First-principles data

monoclinic ZrO2(-111) hydroxylated to 4.5 bridged OH groups/nm², F atom (bonded to W; one of 3 alike) of intact adsorbed WF6, coverage 0.75 per nm² | r2SCAN ΔSCF on r2SCAN+rVV10 geometries (remark: not checked against measurements; a bond of the surface opens; less sure, as electrons probably drifted into a level that the hole pulls down) | chemical shift ΔE_b of the fluorine 1s binding energy relative to fluorine bonded to tungsten in WF6 vapour -3.50 eV | final-state contribution to the F 1s core-level shift relative to F bonded to W in gas-phase WF6 -1.48 eV
hydroxylated wurtzite ZnO(0001), with 5.6 bridging OH per nm², C atom (in C10H14InO4; bonded to 3 H and C; one of 4 alike) of the adsorbed product of the step O-H* + In(acac)3 → O-In(acac)2* + Hacac, coverage 0.92 per nm² | PBEsol ΔSCF on r2SCAN+rVV10 geometries (remark: its lab check passed, but had no case like this; the slab has an unscreened polarization field; the slab's own field lowers the top's lines by roughly 0.2 eV against the substrate's; the product may have lower forms) | binding energy E_b of the carbon 1s level with respect to the vacuum level of the surface without adsorbates (calibrated to one measured line) 288.97 eV
amorphous In-Ga-Zn oxide (In:Ga:Zn = 2:3:1), O atom (bonded to 1 In and 2 Ga; 2.53 Å from the defect) at interstitial H (charge -1; as H on metal; nearest metals In at 1.9 Å, In at 2.0 Å, Ga at 3.0 Å, Ga at 3.2 Å and In at 3.4 Å) | DFT-r2SCAN (remark: not checked against measurements; a learned potential made the glass; the structure isn't a minimum in HSE06; usually not the lowest form at this charge; without the cell's charged background, about 0.2 eV higher per unit of positive charge; with the core hole its sign may differ) | initial-state ΔBE(O 1s) vs. the O mean in the defect-free film -0.70 eV | initial-state O 1s core-level binding energy shift relative to the same atom in the defect-free structure -0.32 eV
AlCu3 in Pmmn, free-standing [010] NW (diameter 0.6 nm), with the a axis shorter than b, 12 atoms per repeat, as Al3Cu9 | DFT-r2SCAN (remark: partly reconstructed from the ideal cut) | mean relative bond-length change Δd/d_0 on relaxing the ideal bulk-truncated structure 1.2 % | maximum wire width measured from nucleus to nucleus 4.6 angstrom
W on Hf's site near the interface of monoclinic HfO2(001) on amorphous SiO2, 1.1 Å into the monoclinic HfO2 from interface 2, at a site bonded to 7 O | HISS (remark: one site in one model; includes a wider rearrangement of the stack; the same calculation in HSE06 missed its lab check) | E(-1/-2) − E_v, m-HfO2 6.35 eV | E(-2/-3) − E_v, m-HfO2 6.40 eV
unmodified NiAl (110) surface, ordered monolayer of the amine C18H39N (R-NH2 → RNH2*, R = octadecyl) | optB88-vdW on rev-vdW-DF2 geometries (remark: not checked against measurements; a small difference, which magnifies errors) | incremental reaction energy per added molecule (3.46 → 4.33 nm⁻², negative if exothermic) -2.9 eV
Si_2O≡Si dangling bond near the Si(001)/HfO2 interface, 0.4 Å into the Si from interface 1, the upper (001) face of Si against HfO2, total charge 0, reaction: Si-F + H2O → Si-OH + HF | r2SCAN+rVV10 (remark: one path at one site in one model; an end point may not be fully relaxed; more than one step, with one saddle converged; not checked against measurements) | saddle-point energy measured from the neutral passivated site and a gas-phase H2O molecule at infinite separation 0.40 eV
bare amorphous HfO2, recoil ejection of Hf from the surface, kick along the outward normal to the Hf atom, which has 5 Hf-O bonds to the surface and lies 1.85 Å below the highest atom, 1.19 nm² cell at 0 K | DFT-r2SCAN (remark: a learned potential made the glass) | mean Hf–O anchoring bond length, pre-kick 2.06 angstrom | Bader charge on the kicked Hf atom before the kick 2.57 e | pre-recoil average Bader net charge of the oxygen atoms bonded to it -1.31 e
a free-standing (0001) film of 7 cation layers cut from α (corundum, R-3c) Al2O3, indexed on a 4.8 × 4.8 × 13.0 Å cell, 2×2 cell, bare, doped with 1 In for Al per 78 Å² cell, dopants in the middle layers | one-shot HSE06 on r2SCAN+rVV10 orbitals and geometries (remark: not checked against measurements; the k-mesh can miss a band edge) | ionisation energy I measured to the upper of the slab's two vacuum levels 7.48 eV | ionization energy of the surface with the lower vacuum level 7.26 eV | E_EA on the high-vacuum-level side of the film 1.40 eV | E_vac − E_CBM on the side where the vacuum level is lower 1.18 eV | computed VBM–CBM gap (counting any surface states) 6.08 eV
Pt(111) (clean surface), surface Pt atom (bonded to 9 Pt, and to N of the adsorbate; 0.1 Å above the adsorbate-free surface's top heavy atom; one of 2 alike) beside the adsorbed product of the step Hf(NMe2)4 → Hf(NMe2)3* + NMe2*, coverage 0.94 per nm² | r2SCAN ΔSCF on r2SCAN+rVV10 geometries (remark: its lab check passed, but had no case like this; the program warned about the relaxation's electronic state; the product may have lower forms) | E_B(Pt 4f7/2) (E_F = 0, calibrated to one experimental line) 71.42 eV | ΔE_B(Pt 4f7/2) relative to the substrate line 0.36 eV | initial-state Pt 4f7/2 chemical shift referenced to the substrate signal 0.18 eV | ΔBE_final(Pt 4f7/2) vs. substrate peak 0.18 eV
third transition state in the aqueous cleavage of the Si-O bond of SiF3-OSiH3 (a cluster model of SiO2) by acetic acid, 3 further explicit waters, etchant at 1 mol/L, associative path; at this point: 2 H transfers | ωB97M-V/SMD//B3LYP-D4 | Wiberg bond index of the Si–O bond to the leaving group 0.49 | IAO net charge q(Si) of the central atom 1.94 e | leaving O atom charge (IAO) -0.90 e
GaP, Zr_Ga, charge -1, spin 1, about Td symmetry, nucleus: Ga with 4 P at 2.36 Å, 6.69 Å from the atom with the most spin, mean of 12 alike | PBEsol on HSE06 geometries (remark: a mean over unlike nuclei or directions; the isotropic part lacks core polarization) | A_iso(⁶⁹Ga) 8.25 MHz | ⁶⁹Ga anisotropic hyperfine parameter b (A∥ = a + 2b) 0.07 MHz
amorphous In-Zn oxide (In:Zn = 2:1), H atom (of a hydroxyl; nearest O at 1.018 and 1.58 Å; its O has In at 2.13 Å (which has 5 O), Zn at 2.25 Å (4 O), In at 2.28 Å (6 O)) at interstitial H (charge +1; as a hydroxyl; nearest metals In at 2.5 Å, In at 2.6 Å, Zn at 2.7 Å, In at 2.8 Å and Zn at 2.9 Å) | LAK on r2SCAN geometries (remark: such values missed their lab check, which had only other elements; a learned potential made the glass) | electric quadrupole coupling constant C_Q of the ²H nucleus 0.149 MHz | EFG tensor asymmetry 0.12
OH-functionalized amorphous SiO2 (4.1 groups/nm²), reaction O-H* + O-Ga(NMe2)2* → (O)2Ga(NMe2)* + HNMe2 (later ligand exchange; following O-H* + Ga(NMe2)3 → O-Ga(NMe2)2* + HNMe2; the grafted Ga is bonded to one O and one OH of the surface), 1.45 nm² cell | r2SCAN+rVV10 (remark: one patch of a glass that a learned potential made; the starting surface has a lower form) | ε_HOMO of the starting slab relative to the vacuum level -4.95 eV | E_LUMO of the slab vs. vacuum (before the step) -1.74 eV | surface-normal dipole of the simulation cell at the TS minus that of the surface before reaction (positive outwards) 0.49 e Å
TiSi2 in Fddd, randomly distributed substitutional Al on Si sites, 6.2 per 100 lattice sites, or 9% of the Si sites | DFT-PBEsol | minimum Al–Al nearest-neighbor distance 2.62 angstrom | d_min(Al–Ti) 2.57 angstrom | d_min(Al–Si) 2.53 angstrom | minimum Ti–Ti nearest-neighbor distance 3.03 angstrom | d_min(Ti–Si) 2.49 angstrom | minimum Si–Si nearest-neighbor distance 2.49 angstrom
Nb in Im-3m, freestanding 0.7 nm (110) film, 3 atomic layers, with 6.4 O atoms/nm² adsorbed in an ordered layer on the top face | PBEsol on rescaled r2SCAN geometries | DOS at E_F per conductor atom 1.37 states/(eV atom)
InP, Mg_In–P_In, charge +1, Cs symmetry, local vibrational mode: the highest of 12 found about its light atoms | RPBE at r2SCAN's lattice (remark: further local modes may be missing) | ω_harm (64-site cell, 1 k-point) 398 1/cm
amorphous InGaZnO_x (In/Ga/Zn molar ratio 1/3/6), Zn atom (bonded to 5 O at 1.95 to 2.36 Å), defect-free, quenched sample 5 | LAK on r2SCAN geometries (remark: such values missed their lab check; a learned potential made the glass) | ⁶⁷Zn quadrupolar coupling constant C_Q -31.1 MHz
Si vacancy with added H near the interface of HfO2/SiO2 on Si(001), 3.0 Å into the Si from interface 1, the upper (001) face of Si against SiO2 | DFT-HSE06 (remark: one site in one model) | net spin polarization N↑ − N↓ in charge state 0 1 μB | length of the shortest bond formed by the H atom, with Si, charge state 0 1.488 angstrom | partial charge of the hydrogen atom from intrinsic atomic orbitals, charge state 0 -0.09 e | largest Hirshfeld atomic magnetic moment, on Si, in charge state 0 0.48 μB
amorphous oxide of In and Ga in the atomic ratio 2:1, H atom (of a hydroxyl; nearest O at 0.983 and 1.90 Å; its O has Ga at 1.94 Å (which has 5 O), In at 2.26 Å (4 O), In at 2.50 Å (6 O)) at interstitial H (charge -1; as a hydroxyl; nearest metals Ga at 2.5 Å, In at 2.7 Å, In at 2.8 Å, In at 3.0 Å and In at 3.1 Å) | HSE06 on r2SCAN geometries (remark: such values missed their lab check, which had only other elements; a learned potential made the glass; it may ionize in a larger cell; metals trap two of the electrons, and in HSE06 such forms are almost never as stable as charge +1; includes a lasting rearrangement of the glass) | electric quadrupole coupling constant C_Q of the ²H nucleus 0.240 MHz | EFG tensor asymmetry 0.02
zinc blende ZnO with Li on 16.7% of the cation sites and Y on 16.7% of the cation sites, stress-free, one quasi-random Zn32Li8Y8O48 cell | DFT-r2SCAN (remark: not checked against measurements) | a-axis lattice constant 4.621 angstrom
sinoite (Si2N2O), Bi_Si, charge 0, spin 1/2, about C1 symmetry, nucleus: N with 2 Si at 1.68 Å and 1 Bi at 2.11 Å, 3.95 Å from the atom with the most spin | DFT-HSE06 | principal component of A(¹⁴N) with the smallest absolute value 30.5 MHz | ¹⁴N A-tensor eigenvalue of intermediate magnitude 30.7 MHz | ¹⁴N HFC tensor principal value of greatest magnitude 68.2 MHz | core contribution to A_iso(¹⁴N) -12.0 MHz
amorphous In-Ga oxide (In:Ga = 3:1), O atom (neighbours In at 2.10 Å (which has 5 O), In at 2.13 Å (4 O), In at 2.19 Å (6 O), In at 2.27 Å (7 O); 2.68 Å from the defect) at an O vacancy holding one H (charge +1; as H on metal; the missing O was bonded to 4 In; nearest metals In at 1.9 Å, In at 2.3 Å, In at 2.6 Å, In at 2.8 Å and In at 3.3 Å) | HSE06 on r2SCAN geometries (remark: such values missed their lab check; a learned potential made the glass) | ¹⁷O C_Q 0.98 MHz | EFG tensor asymmetry 0.59
GaAs, Ir_Ga, net spin 2 μB at charge 0 and 3 μB at charge -1 | DFT-HSE06 (remark: the spin is unsure) | offset ΔQ of the potential energy curve minima for charge states 0 and -1 2.44 amu^½ Å | ΔR_max between charge states 0 and -1 0.10 angstrom
amorphous oxide of In and Ga in the atomic ratio 1:2, O atom (bonded to 2 In and 2 Ga; 2.75 Å from the defect) at an O vacancy holding two H (charge 0; as two H on metals; the missing O was bonded to 3 Ga; nearest metals Ga at 1.9 Å, Ga at 2.3 Å, Ga at 2.7 Å, Ga at 3.0 Å and Ga at 3.3 Å) | DFT-r2SCAN (remark: not checked against measurements; a learned potential made the glass; includes a lasting rearrangement of the glass; with the core hole its sign may differ) | initial-state ΔBE(O 1s) vs. the O mean in the defect-free film 0.02 eV | initial-state O 1s core-level binding energy shift relative to the same atom in the defect-free structure -0.22 eV
GaN, Mg_Ga–Zn_Ga, charge -1, spin 1/2, about C1 symmetry, nucleus: Zn with 4 N at 1.99 to 2.06 Å, part of the defect, 2.06 Å from the atom with the most spin | DFT-HSE06 (remark: the isotropic part lacks core polarization) | smallest-magnitude principal value of the ⁶⁷Zn hyperfine tensor -30.7 MHz | intermediate-magnitude principal value of the ⁶⁷Zn hyperfine tensor -48.0 MHz | largest-magnitude principal value of the ⁶⁷Zn hyperfine tensor -56.9 MHz
ZrO2 (polar orthorhombic Pca2₁) doped with Ho on 18.8% of the cation sublattice and charge-balanced by vacancies on 4.69% of O sites, stress-free, one quasi-random Zr26Ho6O61 cell | r2SCAN+rVV10 (remark: not checked against measurements; the polar phase is strongly distorted; a more distorted form of the stress-free polar phase is lower) | a-axis lattice constant 5.240 angstrom | b-axis lattice parameter 5.128 angstrom | unit-cell dimension along the c axis 5.163 angstrom
elementary step AlI3* → AlI2* + I* on CoAl(110) (Al/Co termination, Cl precoverage 6.6 nm⁻²), 0.91 nm² cell | harmonic transition-state theory on r2SCAN+rVV10//rev-vdW-DF2 (remark: the same calculation in rev-vdW-DF2 missed its lab check on clean surfaces' barriers; the saddle has no imaginary mode on a rigid slab; the layer rearranges into a higher form than its reference, and a lower one may exist; any barrier to entering the layer is left out; the slab's lower magnetic state isn't used; may be too fast, as any rise to the separated fragments isn't counted) | log10 of the reactive sticking coefficient at 300 °C, neglecting site blocking by the layer -0.1
gaseous 3-hexyne, C atom (bonded to 2 H and 2 C; one of 2 alike), isolated molecule | CCSD(T) with a fixed core hole on r2SCAN+rVV10 geometries | C 1s CLS relative to C coordinated to 4 H in an isolated CH4 molecule 0.40 eV
amorphous In-Ga oxide (In:Ga = 1:5), O atom (bonded to 1 In and 2 Ga; 2.83 Å from the defect) at interstitial H (charge -1; as H on metal; nearest metals Ga at 1.5 Å, Ga at 2.6 Å, Ga at 2.7 Å, In at 2.8 Å and Ga at 3.1 Å) | LAK on r2SCAN geometries (remark: such values missed their lab check; a learned potential made the glass; usually not the lowest form at this charge; includes a lasting rearrangement of the glass) | ¹⁷O C_Q 2.75 MHz
substitutional silicon (Si_Al) near the interface in an amorphous Al2O3-on-InGaZn4O7 stack, both layers amorphous, 0.8 Å into the amorphous Al2O3 from interface 1, at a site bonded to 4 O, Fermi level at the VBM of amorphous InGaZn4O7, against Si and fcc Al | DFT-HSE06 (remark: one site in one model; a hybrid's energy for a metal is a doubtful reference; not checked against measurements) | formation energy (q = +1) -1.89 eV
near-interface V_O, amorphous Al2O3 on 1L MoS2, 3.7 Å into the amorphous Al2O3 from interface 1, total charge +1, reaction: H in the O vacancy → the vacancy + H on a nearby anion | HSE06+D3(BJ) + transition-state theory with a kT/h prefactor (remark: one path at one site in one model; not checked against measurements) | log10 k_f (k_f in s⁻¹, ZPE-corrected) at 125 °C -25.5 | log10 k_f (k_f in s⁻¹, ZPE-corrected) at 400 °C -9.6 | log10 k_−1 (k_−1 in s⁻¹, reverse step, ZPE-corrected) at 125 °C 11.0 | log10 k_−1 (k_−1 in s⁻¹, reverse step, ZPE-corrected) at 400 °C 12.0